DFT results

Q: What does PBEsol give for monoclinic NaC2N2Br (space group C2/m) (remark: doubtful)?
A: The β of the conventional cell is 92.02 °.

Task: estimate the HSE06 result for monoclinic AgP3O6 (space group P2/m) (remark: doubtful: two programs disagree under PBEsol).
Answer: β of the conventional cell 98.32 °